DFT results

- zinc aluminum selenide (ZnAl2Se4), nanosheet, on the lattice of ZnAl2S4: WC (remark: doubtful) WF 2.93 eV